Crystal; Symmetry; Theory; Energy of formation [eV/atom]
BiScO4; C2/c; r2SCAN; -2.09